* Zr3PdNiCuAl3 in P-6: WC density of states within about 0.2 eV of the Fermi energy 0.618 states/eV per atom
* In₂Ga₂AsSb₃ in R3̄m, no. 166, with the lattice vectors of In₂Ga₂PSb₃: DFT-HSE06 (remark: doubtful) density of states within about 0.2 eV of the Fermi energy 0.409 states/eV per atom
* CaAuZn₂Ga in I4mm, no. 107: DFT-PBEsol density of states within about 0.2 eV of the Fermi energy 0.450 states/eV per atom
* CaCuO₂ in P2₁/m, no. 11: PBEsol+U density of states within about 0.2 eV of the Fermi energy 0.239 states/eV per atom
* Ag2S3 in Immm: DFT-HSE06 density of states within about 0.2 eV of the Fermi energy 0.219 states/eV per atom
* USi2 in I41/amd: DFT-r2SCAN density of states within about 0.2 eV of the Fermi energy 1.504 states/eV per atom
* La₂PdAl in P4/mmm, no. 123: WC density of states within about 0.2 eV of the Fermi energy 0.873 states/eV per atom, mean Fermi velocity ⟨vF⟩ 4.270 10⁵ m/s
* Mg4CuGa in I422, +0.8% biaxial strain in the (110) plane: DFT-PBEsol density of states within about 0.2 eV of the Fermi energy 0.368 states/eV per atom, mean in-plane stress σ∥ (positive = tensile) 0.802 GPa